When RhMnTe in #216 is calculated with r²SCAN, the formation energy is -0.5 eV atom⁻¹.
We ran r2SCAN+rVV10 on GaBr2 in #161 and found that its formation energy is -0.8 eV atom⁻¹.
We ran r2SCAN+U on KCu3O9S2Cl in #62 and found that its formation energy is -1.4 eV atom⁻¹.
When RuLa4 in #141 is calculated with r²SCAN, the formation energy is -0.2 eV atom⁻¹.
When Sn2NiMgLa in #129 is calculated with r²SCAN, the formation energy is -0.6 eV atom⁻¹.
We ran r²SCAN on BaLaPd2Zn2 in P-3m1 and found that its formation energy is -0.6 eV atom⁻¹.
We ran r²SCAN on ZnAu5Mg2 in #55 and found that its formation energy is -0.4 eV atom⁻¹.
We ran r2SCAN+rVV10 on FrBrCl in #139 and found that its formation energy is -1.5 eV atom⁻¹.
When Au3Sb2F18 in #14 is calculated with r2SCAN+rVV10, the formation energy is -1.8 eV atom⁻¹.
When Sc6Ni2Pd in Immm is calculated with r²SCAN, the formation energy is -0.4 eV atom⁻¹.
When Ti4FeCo3 in P4/mmm is calculated with r²SCAN, the formation energy is -0.4 eV atom⁻¹.
We ran r²SCAN on GaZnMn4N2 in #187 and found that its formation energy is -0.4 eV atom⁻¹.